{"compound": "YScCCl2", "space_group": "P3m1", "method": "HSE06+D3", "volume [Å³/atom]": 19.2}
{"compound": "lithium aluminum disulfide", "space_group": "No. 122", "method": "DFT (LDA)", "TDDFT reflectance at 58.4 nm [%]": 5.8, "TDDFT reflectance at 30.4 nm [%]": 0.15, "1/α at 58.4 nm (TDDFT) [nm]": 26.6, "1/α at 30.4 nm (TDDFT) [nm]": 421.0}